| Formula | Space group | Method | Bulk modulus [GPa] | measured |
|---|---|---|---|---|
| Na3Ni2TaO6 | C2/m | r2SCAN+U+rVV10 | 125 | - |
| Zn2SnSiAs4 | I-4 | r²SCAN | 69 | - |
| TiV2C2 | Immm | r²SCAN | 213 | - |
| B7C2N7 | Cm | r²SCAN | 132 | - |
| Ba3Sr3RhSb2 | P-62m | r²SCAN | 29 | - |
| Zr4V4Ge3Si | P4mm | r²SCAN | 135 | - |
| Co18Pt6Cu3Si | P-3m1 | r²SCAN | 218 | - |
| Cs2CdO2 | I4/mmm | r2SCAN+rVV10 | 28 | - |
| Al3TiO6 | P1 | r2SCAN+U | 237 | - |
| Cu2Al2SeS3 | C2 | r²SCAN | 84 | - |
| LiTi5O8 | C2/m | r²SCAN | 109 | - |
| Cs2InAsTe | Pmna | r2SCAN+rVV10 | 15 | - |
| GaGeIr2O8 | Immm | r²SCAN | 255 | - |
| MgCdSn2P4 | I-4 | r2SCAN+rVV10 | 66 | - |
| Ni2Pd4Pt3 | I4mm | r²SCAN | 214 | - |
| bcc Ta | - | r²SCAN | 203 | bulk modulus 200 GPa (298 K, isothermal) |